* AgYCaSrSe4 (P2/m): B1WC computed band gap E_g 1.71 eV
* InGaAl3As5 (Cm), neutral As vacancy (site 4 of 5), 30-atom cell: r²SCAN+rVV10 (remark: doubtful: the moment doesn't fit the electron count, so bands are partly filled on this k-mesh) net spin magnetic moment per cell 0.778 μ_B, max. atomic spin moment m_s 0.091 μ_B
* Zn4HgSeTe4 (R3m), (11-20) facet, d_slab = 8.6 Å: PBEsol surface energy per unit area 0.24 J/m2
* CaAl2O4 (calcium monoaluminate) (P21/m), (010) facet, d_slab = 9.4 Å: HSE06 VBM depth below vacuum 6.36 eV
* Ge3AsP2 (C2/m), sheet, 1 layer: rVV10 orientationally averaged effective hole mass (harmonic average) 1.140 m_e
* HgPb2Br4 (C2/m): PBEsol computed band gap E_g 1.24 eV
* TiZrSi2 (Pmn21): PBEsol V/N 15.9 Å^3/atom
* Na2RbCs3As2 (P3m1), (11-20) facet, d_slab = 13.5 Å: HSE06 VBM depth below vacuum 2.57 eV
* Sn2S3 (ditin trisulfide), neutral vacancy on the Sn sublattice (6-fold site) in a sheet, sulfur-rich, 30 atoms/cell: r2SCAN formation enthalpy 1.23 eV
* L-Mg2NF, (110) facet, d_slab = 8.9 Å: r²SCAN+D3(BJ) computed band gap E_g 1.26 eV
* Ag2Cu3 (P4/nmm), (101) surface, 11.3 Å film: PBEsol surface energy per unit area 1.50 J/m2
* Al3GaInP5 (R3m), (11-20) facet, d_slab = 7.8 Å: r2SCAN CBM depth below vacuum 4.12 eV
* Y3Mg2 (P4/mmm), neutral interstitial Y, yttrium-rich, 40 atoms/cell: r2SCAN formation enthalpy 2.49 eV
* Pt2LaGe (Pnma): r2SCAN density of states N(E) averaged over approximately E_F ± 0.4 eV 0.331 states/eV per atom
* Ba2HFBr2 (P-4m2), Cl atom occupying a Br lattice site, sublattice concentration 1/8: r2SCAN lattice constant a 4.520 Å, unit cell dimension c 7.376 Å, ⟨d⟩ from the doped site to its 9 NNs 3.365 Å, volume change per atom -1.008 %
* CdZn7Se2Te6 (Pmm2), neutral Se vacancy (site 2 of 2), 32-atom cell, from the pure elements: PBEsol formation enthalpy 3.22 eV
* Zr3N2 (Immm), (100) facet, d_slab = 9.8 Å: r2SCAN E_vac − E_F 3.04 eV
* TaRbSBr4 (C2), neutral vacancy on the Br sublattice (2-fold site), supercell of 28 atoms: r2SCAN net spin magnetic moment per cell 1 μ_B, max. atomic spin moment m_s 0.398 μ_B
* CoRh2Mo (I4/mmm), (100) facet, d_slab = 3.8 Å: PBEsol+DMFT maximum dynamically screened moment of a d shell in the paramagnetic state 1.309 μ_B, maximum instantaneous local moment of a d shell 1.859 μ_B, quasiparticle mass enhancement 2.834
* Cu2Ni7La3 (C2/m), (100) facet, d_slab = 8.2 Å: PBEsol density of states N(E) averaged over approximately E_F ± 0.2 eV 0.669 states/eV per atom
* AuPb2I7 (P-1), neutral vacancy on the I sublattice (site 4 of 4), 30-atom supercell, referenced to the pure elements: PBEsol formation enthalpy 1.31 eV
* InLaF6 (Fm-3m), Cl atom occupying a F lattice site, sublattice concentration 1/24: r2SCAN (remark: doubtful: the cells may differ in a second way, such as a distortion that only some of them made, so their differences needn't come from the stated change) volume change per atom -5.864 %
* In2Cu7FeMg2 (Cmm2), short dopant–dopant distance: HSE12s density of states N(E) averaged over approximately E_F ± 0.4 eV 0.335 states/eV per atom, degree of spin polarisation around E_F -1.09 %, net spin magnetic moment per cell 5.766 μ_B, max. atomic spin moment m_s 3.280 μ_B
* Rb2Cd2SSe2 (C2/m), (110) surface, 12.2 Å film: r²SCAN+D3(BJ)-ATM VBM depth below vacuum 4.20 eV